AsGeNi6 in P4/mmm, no. 123 was studied in r²SCAN, where its color coordinate L* equals 85, its redness (a*) equals 0.00, its b* equals 9 and its CIELAB chroma equals 9. Within r²SCAN, MgAg6Ga intermetallic in P-1, no. 2 is found to have a color coordinate L* of 92, a redness (a*) of 2, a b* of 5 and a CIELAB chroma of 5. Within r²SCAN, BaNi3Ag2 in P6/mmm is found to have a color coordinate L* of 78, a redness (a*) of 2, a b* of 3 and a CIELAB chroma of 4. Within r²SCAN, LaPd6Au in P4/mmm is found to have a color coordinate L* of 75, a redness (a*) of 1, a b* of -8 and a CIELAB chroma of 8. Within r²SCAN, Mg2Pd2Si (magnesium palladium silicide) in C2/c, no. 15 is found to have a color coordinate L* of 82, a redness (a*) of -1, a b* of 4 and a CIELAB chroma of 4. CaScIn2 in Fm-3m was studied in r²SCAN, where its color coordinate L* equals 80, its redness (a*) equals -2, its b* equals -2 and its CIELAB chroma equals 3. Within r²SCAN, SrFeCoP2 (strontium iron cobalt phosphide) in I-4m2, no. 119 is found to have a color coordinate L* of 72, a redness (a*) of 1, a b* of 8 and a CIELAB chroma of 8. Within r²SCAN, Hf3TiIr12 in P4/mmm is found to have a color coordinate L* of 77, a redness (a*) of 0.00, a b* of -6 and a CIELAB chroma of 6. Within r²SCAN, ErNiGe2 in Immm is found to have a color coordinate L* of 76, a redness (a*) of -2, a b* of 3 and a CIELAB chroma of 4. Within r²SCAN, Pd7AuAs2 (palladium gold arsenide) in I4/mmm, no. 139 is found to have a color coordinate L* of 77, a redness (a*) of 2, a b* of 0.00 and a CIELAB chroma of 2. CPTiV in P-3m1, no. 164 was studied in r²SCAN, where its color coordinate L* equals 77, its redness (a*) equals -2, its b* equals 9 and its CIELAB chroma equals 9. Within r²SCAN, Mg2Ir2PdZn5 intermetallic in P4/mbm, no. 127 is found to have a color coordinate L* of 76, a redness (a*) of 4, a b* of 9 and a CIELAB chroma of 10. Within r2SCAN+rVV10, Rb2UPuSe6 (rubidium uranium plutonium selenide) in Fm-3m, no. 225 is found to have a color coordinate L* of 54, a redness (a*) of -2, a b* of -5 and a CIELAB chroma of 6. Within r²SCAN, ZrNi3Si2 in P6/mmm is found to have a color coordinate L* of 72, a redness (a*) of 0.00, a b* of 0.00 and a CIELAB chroma of 0.00. Within r²SCAN, C2PTi3 in P63/mmc, no. 194 is found to have a color coordinate L* of 77, a redness (a*) of 4, a b* of 2 and a CIELAB chroma of 4. InZr5S8 (indium zirconium sulfide) in C2/m, no. 12 was studied in r²SCAN, where its color coordinate L* equals 53, its redness (a*) equals 3, its b* equals -11 and its CIELAB chroma equals 11. Within r²SCAN, La3Y2Au3 in Immm is found to have a color coordinate L* of 81, a redness (a*) of -5, a b* of 1 and a CIELAB chroma of 5. Zr2N (zirconium nitride) in P42/mnm, no. 136 was studied in r²SCAN, where its color coordinate L* equals 72, its redness (a*) equals -1, its b* equals 2 and its CIELAB chroma equals 2. DyNiIn2 intermetallic in Cmcm, no. 63 was studied in r²SCAN, where its color coordinate L* equals 77, its redness (a*) equals 0.00, its b* equals 5 and its CIELAB chroma equals 5. Within r²SCAN, TbAgAs2 (terbium silver arsenide) in Pnma, no. 62 is found to have a color coordinate L* of 76, a redness (a*) of -3, a b* of 3 and a CIELAB chroma of 4. Au4GaBi2Sb (gold gallium bismuth antimonide) in P2/m, no. 10 was studied in r²SCAN, where its color coordinate L* equals 91, its redness (a*) equals 2, its b* equals -1 and its CIELAB chroma equals 2. Within r2SCAN+rVV10, La2PSe in R-3m, no. 166 is found to have a color coordinate L* of 53, a redness (a*) of -10, a b* of -11 and a CIELAB chroma of 14. Within r2SCAN+rVV10, LaO (lanthanum monoxide) in P63/m, no. 176 is found to have a color coordinate L* of 71, a redness (a*) of -3, a b* of 24 and a CIELAB chroma of 24. YGaSn2 intermetallic in P4/mmm, no. 123 was studied in r²SCAN, where its color coordinate L* equals 88, its redness (a*) equals -1, its b* equals 2 and its CIELAB chroma equals 2.